Calculated properties

| Crystal | Space group | Case | Functional | Remark | Result |
|---|---|---|---|---|---|
| LuBiO₃ | Pnma, No. 62 | - | DFT-r2SCAN | - | centre of the most intense infrared absorption band 324 1/cm; integrated intensity of the strongest infrared absorption band 968 km/mol; combined IR intensity of all vibrational modes 4911 km/mol; wavenumber of the highest-lying longitudinal polar phonon 595 1/cm |
| alpha-NaVO₃ | - | free carriers (electrons) | HSE06+SOC | The electrons are so heavy that they may hop rather than move in bands, which the calculation assumes | maximum power factor per unit relaxation time (PF/τ) at 300 K 14 ×10¹⁰ W/(m K² s); maximum power factor per unit relaxation time (PF/τ) at 600 K 16 ×10¹⁰ W/(m K² s); maximum power factor per unit relaxation time (PF/τ) at 900 K 18 ×10¹⁰ W/(m K² s) |
| MgInGaF₆ | P312, No. 149 | - | DFT-r2SCAN | - | average phonon frequency of the Mg atoms 343 1/cm; average phonon frequency of the In atoms 51 1/cm; average phonon frequency of the Ga atoms 253 1/cm; average phonon frequency of the F atoms 297 1/cm |
| Pb₄Zr₃TiO₁₂ | I4mm, No. 107 | Zr(3d) photoemission peak, reference: zirconium, in space group 194 | DFT-r2SCAN | - | binding energy below the valence band edge 179.45 eV; BE shift 0.65 eV; initial-state contribution to the core-level shift -1.37 eV; final-state part of the XPS binding energy shift 2.02 eV |